When TiNbO4 [Cmmm, no. 65] is calculated with optB88-vdW, the calculated bandgap energy is 0.00 eV.
When ScGaAlN3 [I4mm, no. 107] ((001) in-plane biaxial strain of -3%, no out-of-plane cell relaxation) is calculated with HSE06 hybrid DFT, the calculated bandgap energy is 1.83 eV.